Crystal; Space group; Case; Theory; Remark; Result
Ag12CuIn3; P4/mmm, No. 123; neutral vacancy on the In sublattice (site 1 of 2), 32-atom cell; r2SCAN+rVV10; -; density of states within about 0.4 eV of the Fermi energy 0.286 states/eV per atom
VMnNi14; P4/mmm; neutral Mn-on-Ni antisite (site 2 of 5), 32-atom cell; r2SCAN+rVV10; doubtful; "density of states within about 0.4 eV of the Fermi energy 0.928 states/eV per atom; spin polarization near the Fermi level -51.81 %; total spin moment ms of the cell 24.91 Bohr magnetons; largest atomic spin magnetic moment 3.707 Bohr magnetons"
Zr5Sb3; P6_3/mcm, No. 193; neutral Sb antisite on the Zr site (8-fold site), 48-atom cell; SCAN+rVV10; -; density of states within about 0.4 eV of the Fermi energy 0.770 states/eV per atom
LuGaC; P2_1/m, No. 11; -; SG4; -; density of states within about 0.4 eV of the Fermi energy 0.130 states/eV per atom
MgGa3; Pm-3m; neutral Ga interstitial, 32-atom cell; DFT (PBEsol); doubtful; density of states within about 0.4 eV of the Fermi energy 0.375 states/eV per atom
gamma2-Cr5Al8; -; Si dopant on an Al site (next to 9 Al and 3 Cr), 1 in 16; DFT (PBEsol); -; "density of states within about 0.4 eV of the Fermi energy 0.863 states/eV per atom; total spin moment ms of the cell 0.000 Bohr magnetons; largest atomic spin magnetic moment 0.000 Bohr magnetons"
Ir4Ni; C2/m, No. 12; Cu dopant on an Ir site, 1 in 24; DFT (PBEsol); -; density of states within about 0.4 eV of the Fermi energy 1.149 states/eV per atom
Ag2SbTe2Se; Cmc2_1, No. 36; -; r2SCAN+rVV10; -; density of states within about 0.4 eV of the Fermi energy 0.642 states/eV per atom
Y3Ag2Al7; C2/m; Cd substituting for Al (6-fold site), 1 in 21; DFT (PBEsol); -; density of states within about 0.4 eV of the Fermi energy 0.400 states/eV per atom
Mo2CoAl9; P1; neutral Al-on-Mo antisite (next to 9 Al and 3 Co), 36-atom cell; hybrid DFT (HSE06); -; "density of states within about 0.4 eV of the Fermi energy 0.161 states/eV per atom; spin polarization near the Fermi level 4.23 %; total spin moment ms of the cell 4.544 Bohr magnetons; largest atomic spin magnetic moment 1.646 Bohr magnetons"
Sc3Fe8Ga; Cm, No. 8; -; r2SCAN+rVV10; -; "density of states within about 0.4 eV of the Fermi energy 0.711 states/eV per atom; spin polarization near the Fermi level -36.69 %; largest atomic spin magnetic moment 2.540 Bohr magnetons"
CV2; P-3m1, No. 164; Ag dopant on a vanadium site, 1 in 18; mBEEF; -; density of states within about 0.4 eV of the Fermi energy 0.520 states/eV per atom
HfCo2Ga; P4/mmm, No. 123; Al dopant on a Co site, 1 in 16; DFT (r2SCAN); doubtful: the average over energy may be far from the value at the Fermi level itself, and can even change the other way; density of states within about 0.4 eV of the Fermi energy 0.613 states/eV per atom
ZnNbF6; P312; -; DFT (r2SCAN); -; density of states within about 0.4 eV of the Fermi energy 0.968 states/eV per atom
Ca2PtSi; R3m, No. 160; Ir dopant on a Pt site, 1 in 7; DFT-LDA; -; density of states within about 0.4 eV of the Fermi energy 0.679 states/eV per atom
Co3Cu2; Cm; neutral N interstitial, 30-atom cell; hybrid DFT (HSE06); doubtful: the run may have ended in a false, metastable or unconverged electronic or spin state; "density of states within about 0.4 eV of the Fermi energy 0.255 states/eV per atom; spin polarization near the Fermi level -24.54 %; total spin moment ms of the cell 34.92 Bohr magnetons; largest atomic spin magnetic moment 2.191 Bohr magnetons"
ZrPt5As; P4/mmm, No. 123; -; DFT (PBEsol); -; density of states within about 0.4 eV of the Fermi energy 0.427 states/eV per atom
TaTiNbW4Cr; Cm; -; hybrid DFT (HSE06); -; density of states within about 0.4 eV of the Fermi energy 0.686 states/eV per atom
CuAl2-type Ta2Ni; I4/mcm; Li substituting for Ni, 1 in 8; r2SCAN+rVV10; -; density of states within about 0.4 eV of the Fermi energy 0.880 states/eV per atom
Hf3Zr4Sc5Co2Bi4; Amm2, No. 38; -; hybrid DFT (HSE06); -; "density of states within about 0.4 eV of the Fermi energy 0.516 states/eV per atom; energy relative to the composition-weighted average of Hf4Zr2CoBi2 and Zr2Sc4CoBi2 in their Amm2 forms 26.62 meV per atom"
Fe3Al; Fm-3m; Hg substituting for Al, 1 in 8; MVS; -; "density of states within about 0.4 eV of the Fermi energy 0.738 states/eV per atom; spin polarization near the Fermi level -56.61 %; total spin moment ms of the cell 62.81 Bohr magnetons; largest atomic spin magnetic moment 2.775 Bohr magnetons"
Y4PtZn2Al; R-3m, No. 166; Cd dopant on a Zn site, 1 in 8; DFT (r2SCAN); -; density of states within about 0.4 eV of the Fermi energy 0.516 states/eV per atom
Ru8Ge; C2/m, No. 12; -; SOGGA; -; density of states within about 0.4 eV of the Fermi energy 0.927 states/eV per atom
LiWF6; Fm-3m, No. 225; Cl dopant on a F site, 1 in 24; HISS; -; density of states within about 0.4 eV of the Fermi energy 0.343 states/eV per atom
W3Si5C8; Pm, No. 6; Ge dopant on a C site (site 7 of 8), 1 in 16; hybrid DFT (HSE06); -; density of states within about 0.4 eV of the Fermi energy 0.212 states/eV per atom
Nb6FeAs2; P31m, No. 157; neutral vacancy on the As sublattice, 27-atom cell; hybrid DFT (HSE06); -; density of states within about 0.4 eV of the Fermi energy 0.508 states/eV per atom
BaLaTi2O5; P4/mmm, No. 123; -; DFT (r2SCAN); -; density of states within about 0.4 eV of the Fermi energy 0.357 states/eV per atom
TiNb4TaC6; P1, No. 1; -; DFT-LDA; -; density of states within about 0.4 eV of the Fermi energy 0.342 states/eV per atom
Ba2AuCu; Pmc2_1, No. 26; -; optB88-vdW; -; density of states within about 0.4 eV of the Fermi energy 0.641 states/eV per atom
MgRh4Zn2In; P4/mmm, No. 123; Cd dopant on a Mg site, 1 in 4; DFT (r2SCAN); -; density of states within about 0.4 eV of the Fermi energy 0.485 states/eV per atom
Hf5N4; R-3m, No. 166; O dopant on a N site (site 2 of 2), 1 in 16; hybrid DFT (HSE06); -; density of states within about 0.4 eV of the Fermi energy 0.350 states/eV per atom
Ti3SnH; Pm-3m; -; optB88-vdW; -; density of states within about 0.4 eV of the Fermi energy 1.075 states/eV per atom